Computed values

Task: estimate the r²SCAN result for a Ga atom (bonded to 4 O; 2.73 Å from the defect) at an O vacancy (charge +2; the missing O was bonded to 2 Ga; nearest metals Ga at 2.4 Å, Ga at 2.7 Å, Ga at 3.0 Å, Ga at 3.3 Å and Ga at 3.5 Å) in amorphous Ga2O3 (remark: not checked against measurements; a learned potential made the glass; without the cell's charged background, about 0.2 eV higher per unit of positive charge; with the core hole its sign may differ).
Answer: ΔEB(Ga 1s, initial state) with respect to the pristine-film Ga average 0.59 eV and Ga 1s BE shift (initial state only, same atom, defective minus pristine) 0.41 eV

Task: estimate the r²SCAN result for a Ga atom (bonded to 5 O; to 6 O without the defect; 2.25 Å from the defect) at an O vacancy holding one H (charge +1; as H on metal; the missing O was bonded to 2 In, 1 Ga and 1 Zn; nearest metals In at 2.0 Å, Zn at 2.1 Å, Ga at 2.2 Å, In at 2.8 Å and Zn at 3.2 Å) in amorphous form of InGaZnO₄ (remark: not checked against measurements; a learned potential made the glass; without the cell's charged background, about 0.2 eV higher per unit of positive charge; with the core hole its sign may differ).
Answer: ΔEB(Ga 1s, initial state) with respect to the pristine-film Ga average 0.06 eV and Ga 1s BE shift (initial state only, same atom, defective minus pristine) 0.52 eV